Calculated properties

| Compound | Space group | System | Functional | Remark | Surface energy σ [J/m2] |
|---|---|---|---|---|---|
| Zr15TiO32 | P1 | (11-3) surface | r2SCAN meta-GGA | - | 1.17 |
| LiCu8Al27As18Se18 | P-4m2 | (100) facet | r2SCAN meta-GGA | may be polar | 0.73 |
| TaV3C | Pnma | (102) facet | r2SCAN meta-GGA | - | 3.04 |
| Y4P3S | I4/mmm | (001) facet | r2SCAN meta-GGA | - | 0.82 |